DFT results

crystal; space group; method; remark; result
AgBaMg₄; Pmma; r2SCAN meta-GGA; -; energy of formation -0.12 eV/atom
BiO₆Ru₂; P3̄1m; r²SCAN+DMFT at 600 K with no U on the anions, paramagnetic, from the conductivity under 0.5 eV; as a metal, which may be false; plasma energy of the conductivity under 0.5 eV by DMFT 3.06 eV